An O atom (bonded to 3 Ga at 1.87 to 1.96 Å) in low-density a-InGaZnO4 (ρ = 4.75 g/cm³) (pristine, quenched model 7) was studied in LAK on r2SCAN geometries (remark: such values missed their lab check; a learned potential made the glass), where its oxygen-17 quadrupolar coupling C_Q equals 4.87 MHz.